Simulation summary

An O atom (bonded to 2 Ga and 1 Zn; 2.97 Å from the defect) at interstitial H (charge -1; as H on metal; nearest metals Zn at 1.6 Å, In at 2.2 Å, Ga at 2.2 Å, Ga at 3.3 Å and Zn at 3.6 Å) in a-InGaZnO (In:Ga:Zn = 1:2:1) was studied in HSE06 on r²SCAN geometries (remark: such values missed their lab check; a learned potential made the glass; usually not the lowest form at this charge; includes a lasting rearrangement of the glass), where its ¹⁷O C_Q equals 3.40 MHz.
An O atom (bonded to 1 In, 1 Ga and 1 Zn; 3.58 Å from the defect) at an O vacancy (charge 0; the missing O was bonded to 1 Ga and 2 Zn; nearest metals Ga at 1.4 Å, Zn at 1.6 Å, Zn at 2.4 Å, Zn at 3.2 Å and In at 3.5 Å) in a-InGaZnO4 at a low density of 5.24 g/cm³ was studied in DFT-r2SCAN (remark: such values missed their lab check; a learned potential made the glass), where its ¹⁷O C_Q equals 5.34 MHz and its asymmetry parameter η of the electric field gradient tensor equals 0.23.
An O atom (bonded to 1 Ga and 2 Zn at 1.83 to 2.01 Å) in amorphous Ga-Zn oxide (Ga:Zn = 1:2) (defect-free, quenched sample 2) was studied in HSE06 on r²SCAN geometries (remark: such values missed their lab check; a learned potential made the glass), where its ¹⁷O C_Q equals 4.06 MHz.
An O atom (bonded to 1 In, 1 Ga and 1 Zn; 2.40 Å from the defect) at interstitial H (charge -1; as H on metal; nearest metals Zn at 1.7 Å, Ga at 1.7 Å, Zn at 2.3 Å, Zn at 2.7 Å and Ga at 3.1 Å) in amorphous In-Ga-Zn oxide (In:Ga:Zn = 4:1:1) was studied in HSE06 on r²SCAN geometries (remark: such values missed their lab check; a learned potential made the glass; usually not the lowest form at this charge), where its ¹⁷O C_Q equals 4.59 MHz.
An O atom (bonded to 2 Ga and 1 Zn; 2.65 Å from the defect) at an O vacancy (charge +2; the missing O was bonded to 2 Ga and 1 Zn; nearest metals Zn at 1.9 Å, Ga at 2.2 Å, Zn at 2.5 Å, Zn at 2.6 Å and Ga at 2.9 Å) in a-InGaZnO (In:Ga:Zn = 1:1:2) was studied in LAK on r²SCAN geometries (remark: such values missed their lab check; a learned potential made the glass; includes a lasting rearrangement of the glass), where its ¹⁷O C_Q equals 4.27 MHz.
An O atom (bonded to 2 Ga; to 3 Ga without the defect; 3.13 Å from the defect) at an O vacancy (charge 0; the missing O was bonded to 3 Ga; nearest metals Ga at 1.6 Å, Ga at 1.6 Å, Ga at 1.9 Å, Ga at 3.4 Å and Ga at 3.5 Å) in amorphous Ga2O3 was studied in HSE06 on r²SCAN geometries (remark: such values missed their lab check; a learned potential made the glass), where its ¹⁷O C_Q equals -5.64 MHz.
Within LAK on r²SCAN geometries, an O atom (bonded to 3 Ga at 1.83 to 1.88 Å) in a-InGaZnO (In:Ga:Zn = 1:3:2) (non-defective cell, melt-quench realization 1) (remark: such values missed their lab check; a learned potential made the glass) is found to have a ¹⁷O C_Q of 4.92 MHz.
An O atom (bonded to 4 In and 1 Zn at 2.21 to 2.38 Å) in a-InZnO (In:Zn = 5:1) (non-defective cell, melt-quench realization 1) was studied in LAK on r²SCAN geometries (remark: such values missed their lab check; a learned potential made the glass), where its ¹⁷O C_Q equals 1.42 MHz.
An O atom (bonded to 4 In; 2.98 Å from the defect) at an O vacancy (charge 0; the missing O was bonded to 2 In and 1 Zn; nearest metals In at 1.7 Å, Zn at 1.7 Å, In at 1.8 Å, Zn at 3.4 Å and Zn at 3.5 Å) in amorphous In-Zn oxide (In:Zn = 1:1) was studied in HSE06 on r²SCAN geometries (remark: such values missed their lab check; a learned potential made the glass), where its ¹⁷O C_Q equals -0.49 MHz.
Within HSE06 on r²SCAN geometries, an O atom (bonded to 2 Ga and 1 Zn; 2.67 Å from the defect) at interstitial H (charge -1; as a hydroxyl; nearest metals Ga at 2.5 Å, Ga at 2.5 Å, Zn at 2.6 Å, Zn at 2.7 Å and Ga at 3.1 Å) in amorphous Ga-Zn oxide (Ga:Zn = 2:1) (remark: such values missed their lab check; a learned potential made the glass; metals trap two of the electrons, and in HSE06 such forms are almost never as stable as charge +1; includes a lasting rearrangement of the glass) is found to have a ¹⁷O C_Q of 5.48 MHz.
An O atom (bonded to 1 In, 1 Ga and 2 Zn at 1.85 to 2.19 Å) in a-InGaZnO (In:Ga:Zn = 2:2:1) (non-defective cell, melt-quench realization 8) was studied in DFT-r2SCAN (remark: such values missed their lab check; a learned potential made the glass), where its ¹⁷O C_Q equals 3.01 MHz and its asymmetry parameter η of the electric field gradient tensor equals 0.45.
An O atom (bonded to 2 In and 1 Ga; 3.61 Å from the defect) at interstitial H (charge -1; as a hydroxyl; nearest metals Zn at 2.5 Å, Zn at 2.6 Å, In at 2.7 Å, Ga at 3.0 Å and Zn at 3.0 Å) in amorphous In-Ga-Zn oxide (In:Ga:Zn = 1:3:6) was studied in LAK on r²SCAN geometries (remark: such values missed their lab check; a learned potential made the glass; it may ionize in a larger cell; metals trap two of the electrons, and in HSE06 such forms are almost never as stable as charge +1; includes a lasting rearrangement of the glass), where its ¹⁷O C_Q equals 5.19 MHz.